DFT results

Calculations on Hf(NEtMe)4 adsorbed on amorphous Si3N4 with 4.3 NH2 and 4.3 NH per nm² (coverage 0.43 per nm², intact) with ωB97M-V//r2SCAN+rVV10 (remark: not checked against measurements; partly dissociated, with a bond stretched by over 18%; one small patch, and a learned potential made the glass; the surface is metastable, as it has a lower form; a bond of the surface opens) yield an adsorption energy (negative if bound) of -1.51 eV.